gaseous BOF2⁺, triplet, cation of: difluorooxoboron / ωB97X-D3(BJ) / harmonic wave number ν̃ of vibration 1 of 6 in order of increasing energy 252 cm^-1 / harmonic wave number ν̃ of vibration 2 of 6 in order of increasing energy 398 cm^-1 / harmonic wave number ν̃ of vibration 3 of 6 in order of increasing energy 518 cm^-1 / harmonic wave number ν̃ of vibration 4 of 6 in order of increasing energy 564 cm^-1 / harmonic wave number ν̃ of vibration 5 of 6 in order of increasing energy 1122 cm^-1 / harmonic wave number ν̃ of vibration 6 of 6 in order of increasing energy 1775 cm^-1
AlN(10-10) surface with each top-layer Al capped by one NH2 and each top-layer N by one H, band of the rock of NH2 bonded to Al (mixed with the wag of NH2 bonded to Al; the lower in wavenumber of 2 such; 4 modes per cell) at the reacting site after the step N-H* + HfCl4 → N-HfCl3* + HCl, 0.9 nm² per periodic cell / HSE06-D3(BJ) (remark: the product may have lower forms; less sure, as it couples to atoms that were held) / intensity-weighted centroid of the harmonic frequencies 693 cm^-1
diamond cubic elemental silicon in Fd-3m, #227, Sb-O pair (Sb_Si–O_i), charge +1, C1 but nearly Cs symmetry, local vibrational mode: the 2nd highest of 2, mostly of atoms other than the defect's O / r2SCAN / harmonic frequency ω 626 cm^-1 / harmonic frequency calculated in the 64-atom host supercell with one k-point 633 cm^-1
monoclinic hafnium dioxide in P2_1/c, #14, N-N pair (N_O–N_O), charge +2, at a 3-fold site of O, C1 symmetry, local vibrational mode: the only one, mainly a stretch of N-N / PBEsol at r²SCAN's lattice (remark: its lab check passed, but had no case like this; the ground state's spin is unsure) / harmonic frequency ω 1442 cm^-1
α-cristobalite SiO2(101) with 4.9 single silanols per nm², band of the antisymmetric Hf-Cl stretch of Cl bonded to Hf (the lower in wavenumber of 2 such; one mode per cell) at the reacting site after the step Hf-O-H* + HfCl4 → Hf-O-HfCl3* + HCl (earlier: HfCl4 binds at O-H and loses Cl as HCl, then H2O replaces the grafted group's Cl with OH, releasing HCl (three times)), 1.6 nm² cell / rev-vdW-DF2 (remark: such values missed their lab check in r2SCAN+rVV10; the product may have lower forms; less sure, as it couples to atoms that were held) / harmonic frequency ω 302 cm^-1
monoclinic ZrO2 in P21/c, Sc on Zr's site next to interstitial H, charge 0, C1 symmetry, local vibrational mode: the 2nd highest of 3, a bend or wag of H across its bond to O / RPBE at r²SCAN's lattice / harmonic frequency ω 900 cm^-1
gaseous SnS2⁺, doublet, cation of: tin disulfide / ωB97X-D3(BJ) / harmonic wave number ν̃ of vibration 1 of 4 in order of increasing energy 88 cm^-1 / harmonic wave number ν̃ of vibration 2 of 4 in order of increasing energy 95 cm^-1 / harmonic wave number ν̃ of vibration 3 of 4 in order of increasing energy 384 cm^-1 / harmonic wave number ν̃ of vibration 4 of 4 in order of increasing energy 554 cm^-1
gaseous IrF3⁺, doublet, cation of: iridium trifluoride / ωB97X-D3(BJ) (remark: a ground state's spin is unsure) / harmonic wave number ν̃ of vibration 1 of 6 in order of increasing energy 168 cm^-1 / harmonic wave number ν̃ of vibration 2 of 6 in order of increasing energy 186 cm^-1 / harmonic wave number ν̃ of vibration 3 of 6 in order of increasing energy 187 cm^-1 / harmonic wave number ν̃ of vibration 4 of 6 in order of increasing energy 796 cm^-1 / harmonic wave number ν̃ of vibration 5 of 6 in order of increasing energy 796 cm^-1 / harmonic wave number ν̃ of vibration 6 of 6 in order of increasing energy 797 cm^-1
β-Si3N4(0001) with 6.0 NH2 and 6.0 NH per nm², band of the N-H stretch of hydrogen-bonded NH bonded to two Si (mixed with the antisymmetric C-H stretch of CH2 bonded to C and Si; the lower in wavenumber of 2 such; 2 modes per cell) at the reacting site after the step N-H* + Si(nPr)Cl3 → N-Si(nPr)Cl2* + HCl, 1.5 nm² cell / PBEsol (remark: such values missed their lab check in r2SCAN+rVV10; the product may have lower forms) / intensity-weighted centroid of the harmonic frequencies 2890 cm^-1
cubic scandium(III) oxide, N-vacancy pair (N_O–V_Sc), charge +2, C1 symmetry, local vibrational mode: the 2nd highest of 3, an asymmetric O-N-O stretch / r2SCAN (remark: its lab check passed, but had no case like this) / harmonic frequency ω 1227 cm^-1 / harmonic wavenumber after ¹⁴N → ¹⁵N isotopic substitution at the defect N atom 1202 cm^-1 / harmonic vibrational frequency with ¹⁸O substituted for ¹⁶O at an O site 1.27 Å from the defect N atom 1207 cm^-1
OH-terminated α-Al2O3(0001) with 15.3 bridging OH nm⁻², band of the bend of CH bonded to two C (mixed with the C-C stretch of CH bonded to two C; the highest in wavenumber of 7 such; one mode per cell) at the reacting site after the step O-H* + Hf(MeCp)2Me(OMe) → O-Hf(MeCp)2(OMe)* + CH4, 1.4 nm² per periodic cell / PBEsol (remark: such values missed their lab check in r2SCAN+rVV10; the product may have lower forms) / harmonic frequency ω 1379 cm^-1
4H-carborundum in P6_3mc, #186, O-O pair (O_C–O_i), 4H polytype, charge +2, Cs symmetry, local vibrational mode: the 2nd highest of 2, in a phonon gap / RPBE at r²SCAN's lattice (remark: its lab check passed, but had no case like this) / harmonic frequency ω 637 cm^-1